Computed values

PBEsol predicts that CaNi$_2$Ge$_2$ (calcium nickel germanide) (#139) has a resistivity times mean free path, ρλ (along c) of 11.35 10⁻¹⁶ Ω m².
PBEsol gives the Y-Cu-Al compound Y$_2$CuAl$_3$ (#156) a resistivity times mean free path, ρλ (along c) of 46.40 10⁻¹⁶ Ω m², a Poisson's ratio (Hill average) of 0.221, a longitudinal speed of sound in a polycrystal of 5.836 km/s, a transverse speed of sound in a polycrystal of 3.491 km/s and an elastic Debye temperature of 423.4 K.
r2SCAN predicts that SrPtSi3 (I4mm) has a resistivity times mean free path, ρλ (along c) of 19.86 10⁻¹⁶ Ω m².
r2SCAN predicts that the Nb-Pd-Al compound NbPdAl (#194) has a resistivity times mean free path, ρλ (along c) of 5.371 10⁻¹⁶ Ω m².